ordered Sc0.75Al0.25N in No. 187 by DFT-LDA (remark: doubtful: it includes the strain energy of another functional's geometry) => formation energy per atom -2.0 eV per atom
LaYTi2Se6 in Fm-3m by DFT (r2SCAN) (remark: doubtful: it includes the strain energy of another functional's geometry) => formation energy per atom -1.3 eV per atom
ordered In0.5Ga0.5P0.5As0.5 in No. 160 by DFT (PBEsol) => formation energy per atom -0.3 eV per atom
Y3Sc3GaN7 in No. 160 by SCAN (remark: doubtful: it includes the strain energy of another functional's geometry) => formation energy per atom -1.8 eV per atom
LiNbSO in Pmm2 by MACE-MPA-0 (machine-learned potential) => formation energy per atom -1.6 eV per atom
Lu2InGaO6 in P-6m2 by DFT (PBEsol) (remark: doubtful) => formation energy per atom -2.7 eV per atom
WSn4S10 in No. 164 by rVV10 => formation energy per atom -0.5 eV per atom
YGaAl4N6 in No. 8 by rSCAN (remark: doubtful: it includes the strain energy of another functional's geometry) => formation energy per atom -1.4 eV per atom
SnGe2O3 in I4/mmm by DFT (PBE) => formation energy per atom -0.8 eV per atom
Ru2Ni in No. 225 by RPBE => formation energy per atom 0.8 eV per atom
Ti3VCo8 in R3m by DFT (PBE) => formation energy per atom -0.2 eV per atom
ordered Zr0.5Ti0.5N in No. 166 by PET-OMAD-S (machine-learned potential) => formation energy per atom -1.9 eV per atom
MnFePt3Ni3 in No. 99 by DFT (r2SCAN) (remark: doubtful: it includes the strain energy of another functional's geometry) => formation energy per atom -0.3 eV per atom
Na2Mn6AgO12 in No. 147 by PBE+U => formation energy per atom -1.8 eV per atom
NbWTi2O8 in No. 6 by DFT (PBEsol) => formation energy per atom -2.7 eV per atom
K4HF3 in No. 123 by SevenNet-0 (machine-learned potential) => formation energy per atom -2.1 eV per atom